Simulation summary

Crystal	Space group	Theory	Result
Ti₄C₃S	P6₃/mmc	r2SCAN+rVV10	spectral width of the hyperbolic region 0.00 eV; chroma C* 4; lightness index L* 72; a* (CIE 1976 L*a*b*) 4; CIELAB yellow-blue coordinate b* -2; smallest principal plasma frequency ħω_p 2.08 eV
ZrTaB₄	P6/mmm	r²SCAN	spectral width of the hyperbolic region 0.00 eV; chroma C* 11; lightness index L* 79; a* (CIE 1976 L*a*b*) 1; CIELAB yellow-blue coordinate b* 11; smallest principal plasma frequency ħω_p 6.99 eV
KNb₅Te₈	C2/m	r2SCAN+rVV10	spectral width of the hyperbolic region 0.00 eV; chroma C* 3; lightness index L* 69; a* (CIE 1976 L*a*b*) 3; CIELAB yellow-blue coordinate b* 1; smallest principal plasma frequency ħω_p 0.58 eV
YAgAl₂	Cmcm	r²SCAN	spectral width of the hyperbolic region 0.00 eV; chroma C* 3; lightness index L* 80; a* (CIE 1976 L*a*b*) 0.00; CIELAB yellow-blue coordinate b* 3; smallest principal plasma frequency ħω_p 3.45 eV
NbVCo	Amm2	r²SCAN	spectral width of the hyperbolic region 0.00 eV; chroma C* 1; lightness index L* 82.6; a* (CIE 1976 L*a*b*) 0.00; CIELAB yellow-blue coordinate b* 1; smallest principal plasma frequency ħω_p 1.62 eV
Fe2Ni3	C2/m	r²SCAN	spectral width of the hyperbolic region 0.00 eV; chroma C* 2; lightness index L* 83.7; a* (CIE 1976 L*a*b*) 0.00; CIELAB yellow-blue coordinate b* 2; smallest principal plasma frequency ħω_p 6.21 eV
MnGaAl	Amm2	r²SCAN	spectral width of the hyperbolic region 0.00 eV; chroma C* 3; lightness index L* 70.5; a* (CIE 1976 L*a*b*) -1; CIELAB yellow-blue coordinate b* -3; smallest principal plasma frequency ħω_p 2.01 eV
Pt₅B₂	C2/c	r²SCAN	spectral width of the hyperbolic region 0.00 eV; chroma C* 8; lightness index L* 77; a* (CIE 1976 L*a*b*) 0.00; CIELAB yellow-blue coordinate b* 8; smallest principal plasma frequency ħω_p 4.81 eV
Ca₅CuSi₃	P6₃/mcm	r²SCAN	spectral width of the hyperbolic region 0.00 eV; chroma C* 2; lightness index L* 77.8; a* (CIE 1976 L*a*b*) -2; CIELAB yellow-blue coordinate b* 1; smallest principal plasma frequency ħω_p 1.56 eV
FeCoSi₂	P2₁	r²SCAN	spectral width of the hyperbolic region 0.00 eV; chroma C* 2; lightness index L* 73; a* (CIE 1976 L*a*b*) -2; CIELAB yellow-blue coordinate b* 0.0; solar absorptivity of a planar surface 54 %
CaPdBi	Pnma	r2SCAN+rVV10	spectral width of the hyperbolic region 0.00 eV; chroma C* 5; lightness index L* 68; a* (CIE 1976 L*a*b*) -2; CIELAB yellow-blue coordinate b* -4; smallest principal plasma frequency ħω_p 3.19 eV
Pt2SnBi3	P21	r2SCAN+rVV10	spectral width of the hyperbolic region 0.00 eV; chroma C* 1; lightness index L* 83.8; a* (CIE 1976 L*a*b*) 0.00; CIELAB yellow-blue coordinate b* -1; smallest principal plasma frequency ħω_p 3.16 eV